In₂NiPd₉ (space group P4/mmm, No. 123), Cu substituting for Pd (Cu_Pd) (site 3 of 4), 1-in-18 replacement | r²SCAN | D(E) averaged from about 0.4 eV below to about 0.4 eV above EF 0.789 states/eV per atom
zinc-blende BP (space group F-43m), Mn substituting for B, 1 in 27 | SevenNet-0 (machine-learned potential) | substitutional energy 1.90 eV
PbRuLaSi (space group P2₁/m, No. 11) | HSEsol | calculated E_gap 0.00 eV
KTe (space group P63/mmc), Sb substituting for Te, 1 in 16 | HLE16 | calculated ε(lowest unoccupied) − ε(highest occupied) 0.000 eV
CuCo₃TaTi (space group R3m, No. 160), neutral Ti vacancy (V_Ti), 24-site supercell | r²SCAN | mean outward NN displacement Δr around the defect -0.045 angstrom | largest atomic shift in the host crystal 0.411 angstrom
Mg2Cd2ZnS5 (space group Imm2) | PBEsol | vt (polycrystal) 2.333 km s⁻¹ | elastic-constant Debye temperature TD 276.2 K
Ni₅Pd₂Pt₂ (space group C2/m, No. 12) | r²SCAN | D(E) averaged from about 0.2 eV below to about 0.2 eV above EF 1.125 states/eV per atom | spin polarisation of the electronic states near the Fermi level -73.70 % | maximum atom-resolved spin moment 0.915 Bohr magnetons
In₃Pd₂ (space group P3̄m1, No. 164), Ti substituting for In (Ti_In) (11-fold site), 16.7% Ti substitution | r²SCAN | unit cell dimension a 4.525 angstrom | lattice parameter c 5.505 angstrom | average of the 11 shortest interatomic distances from the doping site 2.936 angstrom | lattice volume change on a per-atom basis -2.273 %
Gd₂CCl (space group R3̄m, No. 166) | r²SCAN | cell volume per atom 20.2 Å3/atom
In₂PtMg₆ (space group P31m, No. 157), Ag substituting for In (Ag_In), 1-in-12 replacement | HSE06 | D(E) averaged from about 0.4 eV below to about 0.4 eV above EF 0.304 states/eV per atom
Au₅PdV₂ (space group I4/mmm, No. 139) | SevenNet-0 (machine-learned potential) | enthalpy of formation 0.00 eV/atom
ZrTa4C5 (space group I4/mmm), (001) surface, 11.2 Å film | optB88-vdW (remark: doubtful: it includes the strain energy of another functional's geometry) | surface formation energy 2.02 J/m2